Simulation summary

crystal & symmetry & case & functional & median mean free path Λ of thermal energy carriers [nm] & κ-weighted median phonon speed [km s⁻¹] & median relaxation time τ of the heat carriers [ps] \\
\hline
ScYO$_2$Se & P2$_1$/m & at a temperature of 300 K & DFT (r2SCAN) & 29 & 2.9 & 9.5 \\
CoMnWO6 & P-31c & at 300 K & r²SCAN+U & 59 & 3.0 & 14 \\
BaSbF$_7$ & P-1 & at a temperature of 300 K & DFT (r2SCAN) & 3.5 & 1.6 & 2.2 \\
LiDyP$_4$O$_{12}$ (lithium dysprosium tetraphosphate) & C2/c & at a temperature of 600 K & DFT (r2SCAN) & 9.8 & 3.0 & 3.1 \\
SrCuScTe2Se & Cmcm & at 600 K & r²SCAN+rVV10 & 11 & 2.0 & 5.0 \\
BaFe$_2$P$_2$O$_7$F$_2$ & Pmmn & at a temperature of 300 K & r²SCAN+U & 13 & 2.4 & 4.2 \\
Ba$_3$Se$_2$S & Immm & at a temperature of 300 K & r²SCAN+rVV10 & 37 & 1.8 & 19 \\
Pd3As2S8 & P-3m1 & at 300 K & r²SCAN+rVV10 & 47 & 1.6 & 25 \\
Mg2CdTe3 & Cc & at 300 K & r²SCAN+rVV10 & 160 & 1.8 & 90 \\
CdO (cadmium(II) oxide) & P3m1 & at a temperature of 300 K & DFT (r2SCAN) & 24 & 1.6 & 14 \\
Ca3CuRhO6 & C2/c & at 300 K & DFT (r2SCAN) & 20 & 3.3 & 5.4 \\
Ta2Ru3Sn2 & R3m & at 300 K & DFT (r2SCAN) & 53 & 2.6 & 17 \\